Relaxed structures from a DFT study of interstitial As in Zn2SnO4 (P4122)

They can include metastable forms and reference structures, such as a clean host or a free molecule. Learned potentials proposed many of the starting structures, and made any amorphous part.

A periodic cell (AsO64Sn16Zn32, net moment 1 μB), relaxed in HSE06 with forces of up to 0.30 eV/Å left:
113
Lattice="6.133 6.133 -8.6148 6.133 -6.133 -8.6148 -6.133 6.133 -8.6148" pbc="T T T"
Zn 4.865 6.139 -23.698
Zn 6.307 4.512 -21.587
Sn 3.092 4.592 -21.557
O 4.798 5.806 -21.633
O 7.819 3.149 -21.427
Zn 3.493 8.197 -21.059
As 4.796 6.734 -19.956
O 2.935 4.515 -19.501
Sn 7.665 3.001 -19.352
O 6.33 4.481 -19.418
O 6.255 1.539 -19.306
O 2.933 1.593 -19.289
O 9.119 1.539 -19.243
O 2.667 7.751 -19.116
Zn 4.629 4.648 -18.322
O 1.588 0.103 -17.268
O 1.594 2.945 -17.317
O 7.765 2.905 -17.28
O 4.567 0.08 -17.194
O 7.737 0.065 -17.237
Zn 0.029 1.416 -17.212
Zn 6.142 1.381 -17.241
Sn 9.231 1.428 -17.169
Sn 3.089 1.469 -17.231
O 1.553 6.21 -17.228
O 1.531 9.133 -17.239
O 10.733 0.079 -17.138
O 4.562 2.971 -17.148
O 4.543 6.242 -17.067
Sn 3.009 7.605 -17.128
Zn 1.588 4.582 -16.152
O 3.22 1.602 -15.169
O 6.04 1.576 -15.161
Zn 4.736 0.002 -15.098
O -0.052 1.624 -15.101
O 9.401 1.618 -15.081
Sn 4.692 3.094 -15.088
Sn -1.393 3.162 -15.116
O -0.031 4.632 -15.053
Zn -1.361 6.171 -15.085
O -0.053 7.716 -15.136
O 3.209 7.766 -15.108
Sn -1.417 9.201 -15.103
O 3.254 -1.561 -14.977
O 6.097 -1.553 -15.023
O 9.37 -1.581 -14.987
O 3.212 4.561 -14.972
O 6.087 4.56 -14.983
Zn 4.747 6.15 -15.037
O -0.028 10.671 -15.041
Zn 7.617 1.486 -14.104
Zn 1.58 1.532 -13.981
Zn 1.555 7.663 -13.99
O -1.533 3.491 -13.105
O 4.612 -2.921 -13.013
O 4.624 -0.054 -12.979
O 4.581 3.231 -13.016
O 4.535 6.094 -12.97
O -1.565 6.18 -12.981
O -1.563 9.268 -13.037
Sn 3.152 -1.445 -12.914
Zn 6.186 -1.357 -12.932
O 1.636 -0.116 -12.869
O 7.833 -0.053 -12.875
Sn 3.068 4.697 -12.925
Zn 0.002 4.829 -12.91
Zn 6.085 4.81 -12.916
O 7.706 -2.936 -12.837
O 7.919 3.09 -12.78
O 1.613 3.192 -12.828
O 1.577 6.062 -12.84
Zn 4.575 1.576 -11.863
Zn -1.518 7.721 -11.785
O 3.023 -1.627 -10.856
O 2.935 4.548 -10.857
O -3.229 4.584 -10.88
Sn 7.577 -3.052 -10.76
O 6.234 -1.536 -10.83
O 0.217 1.416 -10.774
Sn 1.468 3.059 -10.789
O 0.078 4.521 -10.803
O 6.162 4.636 -10.849
O 6.212 -4.537 -10.699
Zn 1.587 -0.118 -10.731
Zn 7.486 0.035 -10.734
O 2.943 1.579 -10.68
O 6.139 1.626 -10.698
Sn 7.479 3.15 -10.67
Zn 1.409 6.096 -10.721
Zn 4.635 -1.538 -9.679
Zn -1.571 4.575 -9.698
Zn 4.554 4.607 -9.672
O 1.585 0.061 -8.659
O 1.549 2.901 -8.732
O 4.563 0.085 -8.568
Sn 3.07 1.444 -8.618
Zn 6.125 1.382 -8.612
O 4.571 -3.193 -8.524
Zn 0.026 1.35 -8.539
O -1.585 2.92 -8.528
O 4.53 2.949 -8.536
Zn 1.56 -1.561 -7.531
Zn -4.531 4.629 -7.512
Zn 1.576 4.554 -7.542
O 3.203 1.606 -6.569
O -0.058 1.584 -6.496
Sn -1.404 3.087 -6.463
O 3.196 -1.507 -6.399
Zn 1.566 1.59 -5.405
Sn 3.056 -1.268 -4.342
O 1.508 -0.026 -4.257
Zn -1.533 1.574 -3.22
Zn 1.397 0.042 -2.126

A periodic cell (AsO64Sn16Zn32, charge +5), relaxed in DD-RSH-CAM with forces of up to 0.13 eV/Å left:
113
Lattice="6.133 6.133 -8.6148 6.133 -6.133 -8.6148 -6.133 6.133 -8.6148" pbc="T T T"
Zn 4.772 6.138 -23.707
O 4.556 3.299 -21.68
O 4.555 6.03 -21.658
Zn 6.155 4.753 -21.578
O 7.693 3.213 -21.384
Zn 4.593 7.588 -20.614
O 2.951 4.565 -19.491
Sn 7.578 3.133 -19.371
O 6.221 4.586 -19.422
Sn 1.494 9.205 -19.313
O 2.999 1.587 -19.2
O 8.99 1.632 -19.188
O 3.109 7.87 -19.2
O 6.172 1.592 -18.993
Zn 4.595 4.698 -18.346
O 1.679 3.008 -17.295
O 1.567 6.219 -17.278
O 1.624 9.047 -17.282
O 1.66 0.12 -17.242
O 10.642 0.115 -17.163
O 7.479 0.325 -17.162
O 4.804 0.372 -17.228
Zn 0.007 1.394 -17.193
Sn 3.049 1.533 -17.15
Sn 9.219 1.5 -17.171
As 6.159 1.572 -17.159
O 7.488 2.868 -17.235
Zn 0.002 7.564 -17.222
O 4.798 2.876 -17.098
O 4.552 6.171 -17.086
Sn 3.054 7.525 -17.114
Zn 1.555 4.641 -16.102
O 6.108 1.614 -15.341
O 3.294 1.616 -15.152
O 9.332 1.659 -15.156
Zn -1.384 6.154 -15.182
O -0.068 1.625 -15.135
Sn -1.428 3.11 -15.057
O -0.116 7.718 -15.089
O 3.193 7.711 -15.081
Sn -1.449 9.236 -15.113
O -0.079 10.706 -15.054
O 6.004 -1.55 -14.962
O 9.3 -1.575 -14.993
Zn 4.698 -0.018 -14.975
Sn 4.695 3.131 -14.981
O -0.093 4.616 -14.986
Zn 4.741 6.166 -14.971
O 3.222 -1.554 -14.931
O 3.218 4.547 -14.921
O 6.066 4.569 -14.917
Zn 1.547 1.575 -13.951
Zn 1.521 7.701 -13.972
Zn 7.786 1.576 -13.917
O -1.563 3.235 -13.003
O 4.566 3.212 -12.965
Zn 0.062 4.747 -12.956
O 4.52 -2.899 -12.946
Sn 3.059 -1.415 -12.878
Zn 6.11 -1.375 -12.863
Sn 9.167 -1.416 -12.95
O 4.549 -0.047 -12.932
Sn -3.06 4.692 -12.894
Sn 3.083 4.714 -12.867
O 4.567 6.058 -12.874
O 7.77 -2.943 -12.768
O 1.567 -0.053 -12.827
O 7.703 -0.048 -12.842
O 1.607 3.243 -12.774
O 7.767 3.215 -12.753
Zn 6.151 4.77 -12.821
O 1.58 6.077 -12.795
O -1.551 6.056 -12.574
Zn -1.837 7.899 -12.057
Zn 4.603 1.557 -11.77
O 2.904 -1.575 -10.819
O 6.222 -1.564 -10.799
O -3.013 4.512 -10.814
O 0.06 4.576 -10.751
O 2.916 4.605 -10.801
Zn 1.524 6.161 -10.768
Sn 7.59 -3.019 -10.73
Zn 1.38 0.049 -10.741
Zn 7.501 -0.005 -10.734
O 6.276 1.594 -10.695
O -0.026 1.748 -10.683
Sn 1.503 3.095 -10.729
O 6.295 4.575 -10.744
O 6.237 -4.509 -10.629
O 2.897 1.596 -10.638
Zn -1.458 5.846 -10.506
Zn -1.457 3.294 -10.211
Zn 4.587 -1.504 -9.689
Zn 4.622 4.59 -9.657
O 1.584 2.955 -8.686
O 1.563 0.107 -8.64
O 4.55 0.125 -8.588
Sn 3.059 1.473 -8.586
O 4.477 -3.139 -8.481
Zn 0.007 1.356 -8.468
O 4.54 2.94 -8.524
O -1.562 2.792 -8.384
Zn -4.547 4.574 -7.518
Zn 1.534 -1.41 -7.404
Zn 1.477 4.507 -7.437
O 3.223 1.589 -6.528
O -0.085 1.586 -6.404
Sn -1.465 3.062 -6.369
O 3.242 -1.503 -6.305
Zn 1.555 1.555 -5.341
O 1.628 -0.064 -4.159
Zn -1.529 1.59 -3.179
Zn 1.357 0.047 -2.099

A periodic cell (AsO64Sn16Zn32, charge +4, net moment 1 μB), relaxed in DD-RSH-CAM with forces of up to 0.11 eV/Å left:
113
Lattice="6.133 6.133 -8.6148 6.133 -6.133 -8.6148 -6.133 6.133 -8.6148" pbc="T T T"
Zn 4.767 6.138 -23.708
O 4.556 3.293 -21.67
O 4.554 6.021 -21.654
Zn 6.149 4.744 -21.556
O 7.694 3.221 -21.373
Zn 4.592 7.58 -20.617
O 2.932 4.569 -19.487
O 6.205 4.574 -19.395
Sn 7.584 3.127 -19.342
O 6.188 1.549 -19.194
O 3 1.605 -19.205
O 9.023 1.61 -19.217
O 3.109 7.877 -19.199
Zn 4.564 4.656 -18.286
O 1.579 2.997 -17.302
O 7.768 2.998 -17.277
O 1.564 6.224 -17.278
O 1.62 9.055 -17.286
O 1.651 0.129 -17.248
O 10.653 0.125 -17.163
O 4.761 0.335 -17.231
O 7.525 0.273 -17.16
Zn 0.009 1.425 -17.196
Sn 9.255 1.541 -17.192
Zn 0.001 7.568 -17.222
As 6.169 1.452 -17.114
Sn 3.016 1.576 -17.143
O 4.511 3.005 -17.054
O 4.551 6.195 -17.081
Sn 3.05 7.533 -17.11
Zn 1.547 4.634 -16.108
O 6.067 1.572 -15.25
O 9.343 1.661 -15.158
Zn -1.386 6.153 -15.175
O -0.068 1.612 -15.105
O 3.255 1.592 -15.128
O -0.111 7.717 -15.088
O 3.191 7.724 -15.081
Sn -1.447 9.23 -15.098
O 9.304 -1.582 -14.985
O 5.999 -1.537 -14.971
Sn -1.412 3.107 -15.043
Sn 4.663 3.137 -15.011
O -0.089 4.62 -14.974
Zn 4.754 6.159 -14.98
O -0.079 10.703 -15.049
O 3.21 -1.557 -14.923
Zn 4.655 -0.01 -14.943
O 3.193 4.567 -14.912
O 6.073 4.554 -14.947
Zn 1.526 7.712 -13.962
Zn 1.547 1.566 -13.938
Zn 7.768 1.576 -13.931
O 4.521 -2.901 -12.952
O -1.567 3.231 -12.991
O 4.559 3.212 -12.981
Sn 3.051 -1.424 -12.866
Zn 6.112 -1.373 -12.87
Sn 9.168 -1.424 -12.939
O 4.542 -0.056 -12.914
Sn -3.058 4.7 -12.898
Sn 3.084 4.71 -12.874
Zn 0.056 4.757 -12.948
O 4.575 6.049 -12.889
O 7.75 -2.928 -12.785
O 1.557 -0.059 -12.81
O 7.709 -0.046 -12.844
O 1.603 3.241 -12.768
O 7.769 3.218 -12.759
Zn 6.155 4.754 -12.849
O 1.585 6.071 -12.822
O -1.552 6.056 -12.572
Zn -1.62 7.936 -11.92
Zn 4.6 1.563 -11.781
O 2.915 -1.567 -10.825
O 6.216 -1.563 -10.809
O -3.026 4.504 -10.817
O 2.918 4.608 -10.807
O 6.289 4.574 -10.75
Zn 1.529 6.182 -10.809
O 6.235 -4.519 -10.663
Sn 7.582 -3.026 -10.747
Zn 1.374 0.033 -10.728
Zn 7.498 -0.012 -10.736
O 6.275 1.593 -10.698
O -0.028 1.749 -10.683
Sn 1.501 3.1 -10.728
Sn 7.621 3.075 -10.706
O 0.054 4.57 -10.749
O 2.9 1.606 -10.64
Zn -1.485 5.82 -10.508
Zn -1.457 3.278 -10.221
Zn 4.59 -1.511 -9.687
Zn 4.621 4.603 -9.653
O 1.589 2.959 -8.688
O 1.564 0.122 -8.644
O 4.554 0.127 -8.587
Sn 3.062 1.477 -8.59
O 4.57 -3.147 -8.473
Zn 0.009 1.359 -8.463
O 4.541 2.946 -8.517
O -1.565 2.803 -8.384
Zn 1.562 -1.463 -7.465
Zn -4.553 4.591 -7.521
Zn 1.487 4.508 -7.436
O 3.224 1.59 -6.534
O -0.08 1.592 -6.402
Sn -1.461 3.068 -6.37
O 3.26 -1.5 -6.304
Zn 1.569 1.554 -5.331
O 1.617 -0.074 -4.169
Zn -1.531 1.579 -3.195
Zn 1.357 0.051 -2.106

A periodic cell (AsO64Sn16Zn32, charge +3), relaxed in DD-RSH-CAM with forces of up to 0.31 eV/Å left:
113
Lattice="6.133 6.133 -8.6148 6.133 -6.133 -8.6148 -6.133 6.133 -8.6148" pbc="T T T"
Zn 4.745 6.128 -23.802
O 4.494 6.023 -21.807
Zn 6.179 4.773 -21.696
O 4.584 3.234 -21.641
O 7.672 3.266 -21.403
Zn 3.72 7.682 -21.078
O 2.928 4.538 -19.547
Sn 7.622 3.078 -19.382
O 6.063 4.883 -19.351
O 2.945 1.623 -19.27
O 9.046 1.615 -19.279
O 6.196 1.692 -19.328
As 5.185 6.455 -19.325
O 2.844 7.769 -19.293
Zn 4.339 4.226 -18.286
O 4.684 6.274 -17.617
O 7.71 2.997 -17.361
O 1.543 0.089 -17.297
O 7.689 0.134 -17.289
O 1.631 2.967 -17.346
O 1.674 6.225 -17.281
O 1.609 9.087 -17.325
O 4.53 0.066 -17.181
O 10.666 0.125 -17.197
Sn 3.029 1.409 -17.206
Zn 6.102 1.382 -17.234
Sn 9.183 1.487 -17.226
Zn 0.053 7.526 -17.213
Sn 3.067 7.652 -17.236
O 4.536 2.85 -17.078
Zn 1.555 4.595 -16.131
O -0.092 1.607 -15.152
O 3.178 1.6 -15.162
O 9.308 1.648 -15.183
O 3.276 7.663 -15.207
Zn 4.717 0.002 -15.09
O 5.997 1.586 -15.145
Sn -1.437 3.108 -15.115
O -0.038 7.717 -15.119
Sn -1.4 9.2 -15.077
O -0.062 10.7 -15.074
O 6.049 -1.567 -15.013
Sn 4.659 3.076 -15.04
O -0.059 4.564 -15.001
O 3.226 4.585 -14.962
O 6.011 4.59 -15.037
Zn -1.351 6.14 -15.04
Zn 4.747 6.173 -14.889
Zn 7.594 1.568 -14.095
Zn 1.52 1.571 -13.995
Zn 1.556 7.662 -13.983
O -1.622 3.203 -13.066
O 4.509 -2.934 -13.026
Sn 9.177 -1.502 -13.01
Sn 3.078 -1.442 -12.954
O 4.557 -0.08 -12.972
O 4.555 3.23 -13.007
Zn 6.142 -1.358 -12.924
O 7.79 -0.025 -12.885
Zn 0.009 4.707 -12.894
Sn 3.066 4.697 -12.899
Zn 6.126 4.755 -12.905
O -1.55 6.035 -12.943
O 4.548 6.06 -12.906
O 7.709 -2.928 -12.838
O 1.59 -0.071 -12.819
O 7.801 3.144 -12.82
O 1.609 3.195 -12.754
O 1.578 6.055 -12.841
Zn 4.645 1.572 -11.862
Zn -1.558 7.683 -11.867
O 2.949 -1.598 -10.873
O -3.212 4.553 -10.877
Sn 7.575 -3.066 -10.78
O 6.24 -1.558 -10.845
Zn 7.507 0.018 -10.764
Sn 7.541 3.11 -10.764
O 0.118 4.519 -10.784
O 2.963 4.595 -10.848
O 6.213 4.583 -10.837
Zn 1.38 6.17 -10.767
O 6.227 -4.54 -10.716
Zn 1.862 0.037 -10.715
O 6.223 1.592 -10.7
Sn 1.558 3.136 -10.711
O 3.034 1.66 -10.625
O 0.339 1.44 -10.486
Zn 4.654 -1.538 -9.667
Zn -1.558 4.579 -9.711
Zn 4.607 4.616 -9.678
O 1.672 2.96 -8.679
Zn 6.124 -4.71 -8.63
O 1.7 0.117 -8.608
O 4.632 0.091 -8.555
Sn 3.187 1.48 -8.563
O 4.54 -3.182 -8.535
O -1.535 2.892 -8.505
O 4.613 2.951 -8.502
Zn 0.253 1.515 -8.354
Zn -4.574 4.601 -7.569
Zn 1.568 -1.523 -7.501
Zn 1.553 4.638 -7.538
O 3.265 1.592 -6.528
O 3.223 -1.556 -6.361
O -0.081 1.573 -6.439
Sn -1.439 3.085 -6.446
O -2.936 4.525 -6.37
O 3.192 4.481 -6.415
Zn 1.61 1.542 -5.353
Sn 3.073 -1.427 -4.317
O 1.573 -0.096 -4.261
Zn -1.545 1.57 -3.193
Zn 1.405 0.016 -2.163

A periodic cell (AsO64Sn16Zn32, charge +2, net moment 1 μB), relaxed in DD-RSH-CAM with forces of up to 0.13 eV/Å left:
113
Lattice="6.133 6.133 -8.6148 6.133 -6.133 -8.6148 -6.133 6.133 -8.6148" pbc="T T T"
Zn 4.829 6.13 -23.764
O 4.594 3.206 -21.637
Zn 6.311 4.58 -21.602
Sn 3.111 4.626 -21.539
O 4.753 5.993 -21.535
O 7.809 3.175 -21.422
Zn 3.307 7.957 -21.107
As 4.952 6.71 -19.838
O 2.967 4.546 -19.503
Sn 7.645 3.029 -19.37
O 6.32 4.538 -19.426
O 2.937 1.615 -19.29
O 6.254 1.568 -19.328
O 9.095 1.573 -19.261
O 2.697 7.772 -19.188
Zn 4.622 4.558 -18.254
O 1.573 0.115 -17.283
O 7.734 0.091 -17.257
Zn 6.122 1.381 -17.266
O 7.755 2.923 -17.315
O 1.603 2.957 -17.336
O 1.563 9.121 -17.262
O 4.541 0.087 -17.211
O 10.709 0.114 -17.175
Zn 0.018 1.442 -17.238
Sn 3.065 1.461 -17.238
Sn 9.215 1.455 -17.213
O 1.581 6.242 -17.23
Zn 0.005 7.537 -17.192
Sn 3.036 7.626 -17.161
O 4.539 2.94 -17.131
O 4.567 6.273 -17.134
Zn 1.554 4.594 -16.136
O 3.196 1.604 -15.19
O 5.979 1.575 -15.194
Zn 4.707 -0.009 -15.112
O -0.085 1.603 -15.117
O 9.359 1.603 -15.129
Sn -1.428 3.114 -15.098
Sn 4.654 3.088 -15.086
Zn -1.369 6.153 -15.051
O -0.073 7.723 -15.105
O 3.221 7.76 -15.142
Sn -1.417 9.208 -15.079
O 3.255 -1.575 -14.974
O 6.091 -1.558 -15.013
O -0.071 4.578 -15.004
O 3.201 4.562 -14.969
O 6.045 4.55 -15.014
Zn 4.719 6.151 -15.05
O -0.05 10.691 -15.02
O 9.4 -1.545 -14.95
Zn 7.558 1.526 -14.188
Zn 1.556 1.53 -13.987
Zn 1.568 7.658 -13.982
O -1.64 3.27 -13.072
O 4.602 -2.92 -13.028
O 4.63 -0.077 -12.978
O 4.555 3.228 -13.036
O -1.568 6.071 -12.953
O 4.528 6.073 -12.976
Sn 3.157 -1.459 -12.923
Zn 6.184 -1.375 -12.93
O 1.662 -0.129 -12.87
O 7.949 0.056 -12.864
Zn -0.001 4.73 -12.898
Sn 3.063 4.695 -12.926
Zn 6.086 4.801 -12.936
O 1.571 6.032 -12.851
O 7.735 -2.885 -12.826
O 7.844 3.09 -12.786
O 1.621 3.189 -12.804
Zn 4.595 1.572 -11.866
Zn -1.521 7.687 -11.82
O 3.025 -1.629 -10.867
O -3.246 4.562 -10.879
O 2.947 4.556 -10.867
O 6.176 4.63 -10.853
Sn 7.605 -3.037 -10.76
O 6.264 -1.53 -10.839
O 0.3 1.402 -10.814
Sn 1.524 3.078 -10.773
O 0.104 4.491 -10.807
Zn 1.406 6.116 -10.755
O 6.239 -4.509 -10.724
Zn 1.694 -0.103 -10.713
Zn 7.473 0.05 -10.705
O 6.15 1.634 -10.675
Sn 7.474 3.151 -10.678
O 2.976 1.6 -10.64
Zn 4.647 -1.532 -9.668
Zn -1.564 4.571 -9.71
Zn 4.568 4.62 -9.68
O 1.578 2.903 -8.73
O 1.627 0.092 -8.641
Sn 3.106 1.465 -8.585
O 4.553 -3.191 -8.507
O 4.577 0.1 -8.539
Zn 0.081 1.373 -8.465
O -1.57 2.915 -8.516
O 4.537 2.969 -8.497
Zn 1.561 -1.552 -7.522
Zn -4.542 4.633 -7.52
Zn 1.574 4.587 -7.54
O -0.068 1.589 -6.467
O 3.215 1.634 -6.544
Sn -1.412 3.084 -6.458
O 3.202 -1.549 -6.364
Zn 1.568 1.574 -5.369
Sn 3.054 -1.372 -4.317
O 1.545 -0.077 -4.265
Zn -1.531 1.566 -3.226
Zn 1.403 0.049 -2.153

A periodic cell (AsO64Sn16Zn32, charge +1), relaxed in DD-RSH-CAM with forces of up to 0.25 eV/Å left:
113
Lattice="6.133 6.133 -8.6148 6.133 -6.133 -8.6148 -6.133 6.133 -8.6148" pbc="T T T"
Zn 4.852 6.131 -23.702
Zn 6.31 4.512 -21.592
O 4.799 5.811 -21.605
Sn 3.1 4.595 -21.55
O 7.825 3.146 -21.427
Zn 3.496 8.237 -20.923
As 4.869 6.721 -19.977
O 2.938 4.514 -19.515
Sn 7.677 2.994 -19.365
O 6.362 4.467 -19.426
O 6.278 1.536 -19.315
O 2.936 1.6 -19.278
O 9.122 1.546 -19.24
O 2.649 7.777 -19.118
Zn 4.641 4.659 -18.328
O 1.597 0.122 -17.264
O 1.603 2.949 -17.327
O 7.776 2.9 -17.303
O 4.563 0.103 -17.198
O 7.75 0.079 -17.242
Zn 0.033 1.434 -17.216
Zn 6.148 1.397 -17.243
Sn 9.236 1.438 -17.178
Sn 3.09 1.483 -17.23
O 1.558 6.237 -17.221
O 1.532 9.137 -17.246
O 10.729 0.097 -17.143
O 4.558 2.97 -17.135
O 4.539 6.273 -17.074
Sn 3.015 7.621 -17.14
Zn 1.571 4.595 -16.146
Zn 7.688 4.573 -16.148
O 3.222 1.607 -15.181
O 6.031 1.587 -15.155
Zn 4.733 0.006 -15.098
O -0.077 1.621 -15.101
O 9.39 1.618 -15.111
Sn -1.418 3.144 -15.111
Sn 4.684 3.092 -15.087
O -0.065 4.612 -15.055
Zn -1.379 6.164 -15.086
O -0.079 7.718 -15.129
O 3.201 7.778 -15.127
Sn -1.43 9.2 -15.095
O 3.26 -1.568 -14.969
O 6.082 -1.563 -15.03
O 9.371 -1.584 -14.965
O 3.208 4.551 -14.961
O 6.064 4.559 -14.993
Zn 4.72 6.152 -15.047
O -0.048 10.662 -15.039
Zn 7.627 1.494 -14.102
Zn 1.57 1.524 -13.987
Zn 1.551 7.653 -13.992
O -1.565 3.475 -13.113
O 4.607 -2.922 -13.028
O 4.621 -0.075 -12.977
O 4.569 3.231 -13.028
O 4.518 6.076 -12.975
O -1.581 6.154 -12.976
O -1.571 9.273 -13.042
Sn 3.155 -1.46 -12.917
Zn 6.19 -1.37 -12.936
O 1.654 -0.139 -12.883
O 7.848 -0.056 -12.876
Sn 3.059 4.678 -12.923
Zn -0.01 4.8 -12.911
Zn 6.074 4.814 -12.923
O 1.572 6.033 -12.852
O 7.718 -2.926 -12.829
O 7.924 3.09 -12.763
O 1.619 3.182 -12.82
Zn 4.58 1.566 -11.863
Zn -1.51 7.71 -11.793
O 3.032 -1.637 -10.869
O 2.931 4.536 -10.867
O -3.236 4.575 -10.89
Sn 7.596 -3.046 -10.759
O 6.256 -1.539 -10.828
O 0.257 1.387 -10.799
Sn 1.48 3.046 -10.795
O 0.094 4.497 -10.807
O 6.172 4.639 -10.849
O 6.236 -4.523 -10.71
Zn 1.616 -0.13 -10.726
Zn 7.49 0.044 -10.729
O 2.952 1.584 -10.664
O 6.141 1.641 -10.689
Sn 7.461 3.161 -10.663
Zn 1.419 6.085 -10.728
Zn 4.644 -1.533 -9.679
Zn -1.562 4.587 -9.697
Zn 4.551 4.613 -9.671
O 1.6 0.074 -8.653
O 1.553 2.893 -8.745
O 4.557 0.101 -8.565
Zn 6.12 1.397 -8.6
Sn 3.073 1.455 -8.616
O 4.567 -3.194 -8.513
Zn 0.038 1.354 -8.519
O -1.599 2.93 -8.517
O 4.515 2.956 -8.516
Zn -4.541 4.634 -7.508
Zn 1.569 4.566 -7.544
O 3.197 1.62 -6.578
O -0.077 1.593 -6.489
Sn -1.415 3.088 -6.467
O 3.188 -1.521 -6.388
Zn 1.555 1.588 -5.4
Sn 3.048 -1.283 -4.346
O 1.513 -0.047 -4.262
Zn -1.523 1.566 -3.224
Zn 1.412 0.048 -2.126

A periodic cell (AsO64Sn16Zn32, net moment 1 μB), relaxed in DD-RSH-CAM with forces of up to 0.25 eV/Å left:
113
Lattice="6.133 6.133 -8.6148 6.133 -6.133 -8.6148 -6.133 6.133 -8.6148" pbc="T T T"
Zn 4.855 6.131 -23.699
Zn 6.311 4.509 -21.588
O 4.802 5.806 -21.606
Sn 3.099 4.594 -21.546
O 7.826 3.146 -21.423
Zn 3.489 8.224 -20.96
As 4.868 6.726 -19.979
O 2.939 4.512 -19.51
Sn 7.677 2.993 -19.361
O 6.361 4.464 -19.424
O 6.275 1.537 -19.312
O 2.934 1.602 -19.279
O 9.123 1.544 -19.239
O 2.648 7.775 -19.119
Zn 4.644 4.659 -18.326
O 1.594 0.121 -17.268
O 1.601 2.948 -17.328
O 7.775 2.901 -17.3
O 4.563 0.1 -17.196
O 7.748 0.077 -17.242
Zn 0.03 1.432 -17.216
Zn 6.147 1.394 -17.243
Sn 9.233 1.435 -17.175
Sn 3.09 1.48 -17.23
O 1.557 6.234 -17.225
O 1.532 9.135 -17.246
O 10.729 0.096 -17.138
O 4.556 2.969 -17.136
O 4.537 6.271 -17.071
Sn 3.013 7.618 -17.141
Zn 1.573 4.592 -16.148
Zn 7.688 4.573 -16.147
O 3.221 1.607 -15.18
O 6.028 1.586 -15.159
Zn 4.732 0.004 -15.098
O -0.075 1.621 -15.1
O 9.395 1.619 -15.101
Sn 4.685 3.093 -15.086
Sn -1.412 3.151 -15.113
O -0.059 4.618 -15.054
Zn -1.377 6.166 -15.086
O -0.074 7.718 -15.131
O 3.203 7.776 -15.127
Sn -1.427 9.198 -15.098
O 3.258 -1.568 -14.969
O 6.085 -1.562 -15.027
O 9.373 -1.585 -14.965
O 3.207 4.552 -14.964
O 6.066 4.56 -14.991
Zn 4.722 6.15 -15.045
O -0.043 10.661 -15.036
Zn 7.62 1.495 -14.104
Zn 1.572 1.524 -13.986
Zn 1.553 7.653 -13.991
O -1.562 3.481 -13.113
O 4.61 -2.92 -13.027
O 4.622 -0.075 -12.978
O 4.57 3.23 -13.027
O 4.518 6.078 -12.977
O -1.577 6.159 -12.979
O -1.569 9.274 -13.043
Sn 3.156 -1.46 -12.917
Zn 6.193 -1.369 -12.935
O 1.654 -0.138 -12.879
O 7.85 -0.052 -12.873
Sn 3.062 4.681 -12.925
Zn -0.009 4.804 -12.911
Zn 6.073 4.812 -12.921
O 7.718 -2.927 -12.829
O 7.92 3.094 -12.763
O 1.618 3.183 -12.82
O 1.574 6.035 -12.849
Zn 4.58 1.568 -11.865
Zn -1.512 7.711 -11.792
O 3.031 -1.638 -10.867
O 2.93 4.536 -10.868
O -3.237 4.577 -10.888
Sn 7.593 -3.045 -10.76
O 6.254 -1.538 -10.829
O 0.254 1.39 -10.798
Sn 1.479 3.048 -10.792
O 0.092 4.502 -10.809
O 6.169 4.639 -10.849
O 6.233 -4.523 -10.706
Zn 1.613 -0.13 -10.727
Zn 7.491 0.043 -10.731
O 2.949 1.581 -10.667
O 6.141 1.639 -10.689
Sn 7.462 3.16 -10.664
Zn 1.419 6.088 -10.726
Zn 4.643 -1.535 -9.677
Zn -1.563 4.586 -9.699
Zn 4.55 4.613 -9.671
O 1.599 0.074 -8.656
O 1.552 2.89 -8.744
O 4.557 0.101 -8.565
Zn 6.12 1.398 -8.601
Sn 3.072 1.454 -8.617
O 4.566 -3.196 -8.512
Zn 0.035 1.354 -8.524
O -1.597 2.926 -8.518
O 4.517 2.954 -8.517
Zn -4.54 4.634 -7.511
Zn 1.571 4.563 -7.545
O 3.197 1.619 -6.578
O -0.076 1.591 -6.493
Sn -1.415 3.089 -6.467
O 3.191 -1.517 -6.387
Zn 1.555 1.587 -5.399
Sn 3.049 -1.276 -4.345
O 1.511 -0.043 -4.26
Zn -1.524 1.566 -3.224
Zn 1.407 0.048 -2.127
